| compound | space group | case | functional | calculated smallest direct gap [eV] |
|---|---|---|---|---|
| monoclinic Au2NaRb3Sb2 | Pm | on the lattice of K3NaAu2Sb2 | DSH | 1.714 |
| monoclinic Ti4S2Te3Se3 | Pm | - | HISS | 0.781 |
| CaHfPb2O6 | F-43m | - | BEEF-vdW | 2.889 |
| rhombohedral Bi3SbTe6 | R-3m | at 2 GPa | PBE0-1/3 | 1.376 |